Calculated properties

DFT-PBEsol gives K5AgO2Se (space group P4/mmm) (-1% uniaxial deformation along [001]) an electron effective mass of 0.55 electron masses.
DFT-PBEsol gives KAuBa2Sb2 (space group P-6m2) a formation energy of -0.57 eV per atom.
AM05 gives Co2Au2GaSb (space group P-6m2) (remark: doubtful: it includes the strain energy of another functional's geometry) a formation energy of 0.06 eV per atom.
hybrid DFT (HSE06) predicts that TaTi5C4 (space group P3m1) has a density of states within about 0.2 eV of the Fermi level of 0.215 states/eV per atom, a spin polarisation near the Fermi level of 4.08 % and a largest spin moment on one atom of 0.339 μB.
DFT-PBEsol predicts that Ta2HfC (space group P6_3/mmc) (under an applied pressure of 15 GPa) has a density of states within about 0.2 eV of the Fermi level of 0.842 states/eV per atom.
DFT-PBEsol gives WCu5 (space group Amm2) (-3% biaxial strain in the (100) plane) a density of states within about 0.2 eV of the Fermi level of 0.532 states/eV per atom, an energy relative to the unstrained cell of 28.29 meV/atom and a mean in-plane stress, positive in tension of -13.04 GPa.
PET-OMat-S (machine-learned potential) gives Ag5CoSn2 (space group R3m) (remark: without LO-TO splitting) a highest zone-center phonon of 152 cm⁻¹.
DFT-PBEsol predicts that Mg3SnSe2Te2 (space group R3m) ((11-20)-plane biaxial strain: +1.2%) has a volume of 24.9 Å³ per atom.
DFT-PBEsol gives SrPbHfNbO6 (space group P4/nmm) (cell parameters taken from BaPbHfNbO6) a density of states within about 0.4 eV of the Fermi level of 0.356 states/eV per atom.
r2SCAN+D3(BJ) predicts that C4H3N3 (space group Pc) (+4.5% uniaxial strain along [001], other dimensions held) (remark: doubtful) has a hole mass (harmonic mean over directions) of 5.525 m_e.
PET-OMat-S (machine-learned potential) predicts that Pd6Si (space group P4/mmm) (under an applied pressure of 2 GPa) has a volume of 15.2 Å³ per atom.
PET-OMat-S+D3(BJ) (machine-learned potential) gives C20H10N4S2 (space group P-1) a lowest optical phonon at the zone centre (negative if imaginary) of 27.63 cm⁻¹.
HSE12 predicts that C4H16B5NO11 (space group P1) ((001)-plane biaxial strain: -0.75%) has a computed smallest direct gap of 7.728 eV.
PET-MAD-S 1.6 (machine-learned potential) predicts that VAgZn6 (space group P4/mmm) (remark: doubtful: it relaxed to a cell whose proportions differ from the given one's by over 8%) has a volume of 14.3 Å³ per atom.
PET-OMat-S (machine-learned potential) predicts that SrFeCr2O8 (space group P-3m1) (+2% uniaxial deformation along [11-20]) has a volume of 15.3 Å³ per atom.
PBEsol+DMFT gives hexagonal iron germanide (space group P6/mmm) a largest lasting moment of a d shell in the paramagnet of 1.194 μB, a largest instantaneous moment of a d shell of 2.016 μB and a mass enhancement of the quasiparticles of 2.932.
hybrid DFT (HSE06) gives Hf2ZrSiC4 (space group P3m1) (ordered, space group P3m1, 30% unlike pairs) a density of 7.461 g/cm³, a mean distance to the nearest neighbour of 2.052 Å, a lattice constant a of 3.505 Å and a lattice constant c of 21.94 Å.
r2SCAN+D3(BJ) predicts that ReW3Se7Te (space group P3m1) has a formation energy of -0.44 eV per atom.
GFN1-xTB (tight binding) predicts that Si9C7 (space group R3m) (under an applied pressure of 2 GPa) has a density of states within about 0.4 eV of the Fermi level of 0.192 states/eV per atom.
CAM-B3LYP gives lakargiite (calcium zirconate) a computed band gap of 8.87 eV.
PET-OMat-S+D3(BJ) (machine-learned potential) gives SrSc2S3O (space group Cmc21) (+0.75% biaxial strain in the (001) plane) an energy relative to the unstrained cell of 0.876 meV/atom and a mean in-plane stress, positive in tension of 0.959 GPa.
r2SCAN+D3(BJ) predicts that 1T-titanium diselenide (-1.5% uniaxial deformation along [1-100]) has a mean transverse strain of 0.358 %.
DFT-PBEsol gives ordered W0.75Mo0.25O3 (space group I4mm) (under an applied pressure of 9 GPa) (remark: doubtful) a hole mass (harmonic mean over directions) of 1.611 m_e.
hybrid DFT (HSE06) gives PdS2Br6 (space group P-1) a computed band gap of 2.11 eV.
vdW-DF-cx predicts that HfMoTa2Si4 (space group Pmmm) has a density of states within about 0.2 eV of the Fermi level of 0.483 states/eV per atom.
hybrid DFT (HSE06) predicts that NiCu6Zn (space group P4/mmm) (+1.5% biaxial strain in the (001) plane) has a computed band gap of 0.00 eV.
DFT (r2SCAN) gives Cd4GeSiO8 (space group P2/m) (+2.4% biaxial strain in the (010) plane) an electron effective mass of 0.18 electron masses.
hybrid DFT (HSE06) gives Ta2Ru (space group C2/m) (-2.4% uniaxial strain along [100]) a computed band gap of 0.00 eV.
hybrid DFT (HSE06) gives RaAs2O6 (space group P-31m) (+2.4% uniaxial deformation along [1-100]) a mean transverse strain of -0.692 %.
rev-vdW-DF2 gives ordered Cd0.375Hg0.625O (space group P1) a volume of 15.0 Å³ per atom.
vdW-DF-C09 predicts that KAu2P (space group I-42d) ((001)-plane biaxial strain: +0.75%) has a computed smallest direct gap of 1.036 eV.
DFT (r2SCAN) predicts that Ca2Si3O8 (space group C2/m) has an electron effective mass of 0.50 electron masses.